First-principles data

A neutral silicon vacancy defect (VSi) in La2Al3Si (P-6m2) (24-site supercell) was studied in PBEsol, where its density of states within about 0.4 eV of the Fermi energy equals 0.611 states/eV per atom.
Within r2SCAN+rVV10, neutral antisite barium on the hafnium sublattice (BaHf) in BaHfSbBi (R3m) (28-site supercell) is found to have a density of states within about 0.4 eV of the Fermi energy of 0.274 states/eV per atom.
Within PBE, L12 Pd3Pt (remark: doubtful) is found to have a density of states within about 0.4 eV of the Fermi energy of 1.562 states/eV per atom.
Within PBE+D3(BJ), an arsenic atom occupying a selenium lattice site (AsSe) (next to 3 Ta) in TaMoSe4 (P-6m2) (1 of 16 replaced) is found to have a density of states within about 0.4 eV of the Fermi energy of 0.382 states/eV per atom.
An arsenic atom occupying a selenium lattice site (AsSe) in TaWS3Se (P3m1) (1 of 4 replaced) was studied in PBE+D3(BJ) (remark: doubtful), where its density of states within about 0.4 eV of the Fermi energy equals 0.492 states/eV per atom.
Within PBE, Ti substituting for W in W2B (I4/mcm) (under -2% of biaxial strain in the (001) plane, 1 in 16) is found to have a density of states within about 0.4 eV of the Fermi energy of 0.511 states/eV per atom.
Within RPBE, Ag4In3Sn (Pmm2) is found to have a density of states within about 0.4 eV of the Fermi energy of 0.339 states/eV per atom.
Within r2SCAN+SOC, a ruthenium atom occupying an osmium lattice site (RuOs) in LuOs3B2 (P6/mmm) (1 of 18 replaced) is found to have a density of states within about 0.4 eV of the Fermi energy of 0.545 states/eV per atom.
Within PBEsol, Au2Mg (I4/mmm) is found to have a density of states within about 0.4 eV of the Fermi energy of 0.303 states/eV per atom.
A tin atom occupying a germanium lattice site (SnGe) in WGeSi (I4mm) (1 of 9 replaced) was studied in r2SCAN, where its density of states within about 0.4 eV of the Fermi energy equals 0.153 states/eV per atom.
Within PBE, a neutral magnesium vacancy defect (VMg) (site 1 of 2) in SrMg2 (P6_3/mmc) (36-site supercell) is found to have a density of states within about 0.4 eV of the Fermi energy of 0.698 states/eV per atom.
Within PBEsol, Ta substituting for V (next to 4 Si and 10 V) in V3Si (P42/mmc) (under +1.5% of biaxial strain in the (001) plane, 4.17% Ta) (remark: doubtful: the average over energy may be far from the value at the Fermi level itself, and can even change the other way) is found to have a density of states within about 0.4 eV of the Fermi energy of 1.119 states/eV per atom.
A neutral titanium vacancy defect (VTi) (next to 6 Al, 4 Ga and 2 Ti) in TiGaAl (I4_1md) (24-site supercell) was studied in optB88-vdW (remark: doubtful: the average over energy may be far from the value at the Fermi level itself, and can even change the other way), where its density of states within about 0.4 eV of the Fermi energy equals 0.430 states/eV per atom.
HfWO4 (Pc) was studied in LAK, where its density of states within about 0.4 eV of the Fermi energy equals 0.316 states/eV per atom.
Within PBE, ordered NiGe0.5Si0.5 (Pmc2_1) is found to have a density of states within about 0.4 eV of the Fermi energy of 0.311 states/eV per atom.
Within PBEsol, neutral antisite silicon on the titanium sublattice (SiTi) in TiIrSi (Pnma) (24-site supercell) (remark: doubtful: the average over energy may be far from the value at the Fermi level itself, and can even change the other way) is found to have a density of states within about 0.4 eV of the Fermi energy of 0.639 states/eV per atom.
Within PBE, Si5PC2 (Cm) (two dopants in close proximity) is found to have a density of states within about 0.4 eV of the Fermi energy of 0.200 states/eV per atom and a defect–defect interaction energy (negative if attractive) of -0.880 eV.
A silicon atom occupying an aluminum lattice site (SiAl) (site 3 of 7) in Ti4NiAl11 (P4mm) (Si doping level: 9.09%) was studied in r2SCAN, where its density of states within about 0.4 eV of the Fermi energy equals 0.431 states/eV per atom, its near-E_F spin polarization equals -4.89 %, its total spin moment per cell equals 0.562 μ_B and its largest local spin magnetic moment μ_spin equals 0.276 μ_B.
Within r2SCAN, F substituting for N in rock-salt HfN (Fm-3m) (1 in 16) is found to have a density of states within about 0.4 eV of the Fermi energy of 0.295 states/eV per atom.
Within PBE, neutral antisite silicon on the tantalum sublattice (SiTa) (10-fold site) in Ta3GeSi5 (C2) (27-site supercell) is found to have a density of states within about 0.4 eV of the Fermi energy of 0.324 states/eV per atom.
A platinum atom occupying a nickel lattice site (PtNi) in tetrataenite (NiFe) (25% Pt doping, +0.75% biaxial strain in the (001) plane) was studied in MS2, where its density of states within about 0.4 eV of the Fermi energy equals 0.593 states/eV per atom, its near-E_F spin polarization equals -34.83 %, its total spin moment per cell equals 13.26 μ_B and its largest local spin magnetic moment μ_spin equals 2.755 μ_B.
Within r2SCAN+SOC, Mo substituting for Ta in Ta3CN2 (R32) (1 in 12) is found to have a density of states within about 0.4 eV of the Fermi energy of 0.381 states/eV per atom.
A neutral titanium vacancy defect (VTi) in LiTi2S4 (Fd-3m) (28-site supercell) was studied in rVV10, where its density of states within about 0.4 eV of the Fermi energy equals 0.128 states/eV per atom.
ordered PtSSe0.5Te0.5 (P3m1) was studied in r2SCAN+rVV10, where its density of states within about 0.4 eV of the Fermi energy equals 0.215 states/eV per atom.